Calculated properties

With r²SCAN with HSE06 band edges, we obtain for Sn on In's site in Ba2InSbO6 (Fm-3m) (in the growth that favours it most) (remark: Its formation energy is below zero at every Fermi level, so either the crystal takes up this defect in bulk, or a competing phase that would limit it isn't listed) a formation energy with Fermi level in mid gap of -1.46 eV.
Calculations on Mg incorporated on the Al sublattice in monoclinic AgAlGe2O6 (C2/c, No. 15) (in equilibrium with the phases into which the crystal would decompose) with r²SCAN with HSE06 band edges (remark: further charges may be stable) yield a formation energy with Fermi level in mid gap of 0.71 eV.
With r²SCAN with HSE06 band edges, we obtain for Er incorporated on the Ba sublattice in tetragonal Ba4Hf3O10 (I4/mmm, No. 139) (site 4e at 0 0 0.3, in the growth that favours it most) a formation energy with Fermi level in mid gap of 0.39 eV.
With r²SCAN+rVV10 with HSE06 band edges, we obtain for I incorporated on the Te sublattice in rhombohedral InTe (R3m, No. 160) (site 3a at 0 0 0.49, in the growth that favours it most) a formation energy with Fermi level in mid gap of 0.89 eV.
With r²SCAN+rVV10 with HSE06 band edges, we obtain for a vacant C site in orthorhombic C13H11ClCuN3 (Cmc21, No. 36) (site 8b at 0.18 0.49 0.23, in equilibrium with the phases into which the crystal would decompose) a formation energy with Fermi level in mid gap of 0.17 eV.
Calculations on interstitial S in Zn5SeS4 (I-4m2) (in the growth that favours it most) with r²SCAN with HSE06 band edges yield a formation energy with Fermi level in mid gap of 2.49 eV.
With r²SCAN+rVV10 with HSE06 band edges, we obtain for interstitial H in InSbS3 (Pnma) (in the growth that favours it most) a formation energy with Fermi level in mid gap of 0.68 eV.
With r²SCAN with HSE06 band edges, we obtain for a Sr antisite on the Ag site in hexagonal SrAgP (P63/mmc, No. 194) (in the growth that favours it most) a formation energy with Fermi level in mid gap of 2.00 eV.